First-principles data

La2Ni3 (Cmce) by r2SCAN -> minimum anti-site pair energy 1.54 eV
monoclinic perovskite BiScO3 by r2SCAN+rVV10 -> elastic shear modulus 64 GPa, Young modulus 160 GPa
TiW2O8 (C2/c) by derived from a search for surface states (r2SCAN) -> surface band gap as a percentage of the bulk gap at the semi-local level 97 %
NaAg2CuTe2 (C2/m, No. 12) by r2SCAN -> r2SCAN electronic dielectric constant 8.38
wurtz-stannite Ag2CdGeS4 by the study of doping limits (r2SCAN+rVV10, against HSE06's band edges) -> n-type pinning energy below the CBM 0.46 eV, p-type pinning energy relative to the VBM 0.27 eV
YZr2Ga (Cmcm, No. 63) by r2SCAN+rVV10 -> calculated VBM–CBM gap 0.00 eV
CdIn4P4Se (R3m, No. 160) by r2SCAN+rVV10 -> flatness of the Wulff polyhedron 1, surface energy weighted by Wulff facet area fractions 0.77 J/m^2
Ba9Ge4O (I4/m, No. 87) by HSE06 -> calculated VBM–CBM gap 0.44 eV
Ir2GaGe2(01-11) surface (P-3m1, No. 164) by r2SCAN -> work function Φ 4.62 eV
Y3Ga9Al2(001) surface (Immm, No. 71) by RPBE -> adsorption energy of atomic nitrogen at the GGA-RPBE level -0.14 eV
Pb2HgO2I2 (C2/m) by r2SCAN+rVV10 -> volume 25.6 Å³ per atom
MgCdSi2As4 (I-4, No. 82) by r2SCAN -> calculated direct band gap 1.61 eV
Hf3Zr9O4(10-14) surface (R32, No. 155) by r2SCAN -> work function Φ 3.43 eV
Nb2N3(013) surface (Pnma, No. 62), slab: large by RPBE -> adsorption energy of atomic oxygen at the GGA-RPBE level 0.141 eV
HfVW (Imma, No. 74) by r2SCAN -> volume 17.1 Å³ per atom
Hf2In5 (P4/mbm, No. 127) by r2SCAN -> bulk elastic modulus 82 GPa
HgCd4Ga2Se8 (I-4m2, No. 119) by r2SCAN+rVV10 -> magnetic moment 0.00 μ_B/atom
ScZr6N8 (Fm-3m, No. 225) by r2SCAN -> bulk elastic modulus 240 GPa
YIrSi (P2_13, No. 198) by r2SCAN -> magnetic moment 0.00 μ_B/atom
BiIn3Te4 (I4/mmm, No. 139) by r2SCAN+rVV10 -> magnetic moment 0.00 μ_B/atom
Ag3PTe4 (Pmn2_1, No. 31) by r2SCAN -> ρ 5.90 g cm⁻³, energy relative to competing phases 57 meV atom⁻¹, cohesive energy (E_coh) 2.64 eV per atom
Ag3SnTe3 (R-3, No. 148), neutral tellurium vacancy by r2SCAN+rVV10 -> total magnetic moment change ΔM upon vacancy formation 0.00 μB
NaGaTe2 (P1, No. 1), treated as non-magnetic by r2SCAN -> E_f -0.66 eV per atom
BaSr2O3 (P-3m1, No. 164), nitrogen-for-oxygen substitution by r2SCAN, against HSE06's band edges -> donor ionization energy 2.85 eV, E_A − E_V 2.49 eV, deepest defect level measured from the nearest band edge 1.66 eV